With DD-PBE0 on HSE06 geometries, we obtain for the point defect Br(O) in baddeleyite-type HfO2 (charge state 0, total spin 1/2, O site with CN = 3 (avg. O–Hf 2.08 Å), point group ≈ C1) an integrated spin density summed over all Br sites of 0.01 electrons, an integrated spin density summed over all Hf sites of 0.67 electrons and an integrated spin density summed over all O sites of 0.32 electrons.